amorphous InGaZnO4 of low density (5.24 g/cm³), O atom (bonded to 1 In, 1 Ga and 1 Zn; 3.19 Å from the defect) at an O vacancy holding one H (charge -1; as H on metal; the missing O was bonded to 1 Ga and 2 Zn; nearest metals Zn at 1.3 Å, Zn at 1.6 Å, Ga at 1.7 Å, In at 3.1 Å and Zn at 3.5 Å) by LAK on r²SCAN geometries (remark: such values missed their lab check; a learned potential made the glass; metals trap two of the electrons, and in HSE06 such forms are almost never as stable as charge +1) => quadrupole coupling C_Q of ¹⁷O 4.58 MHz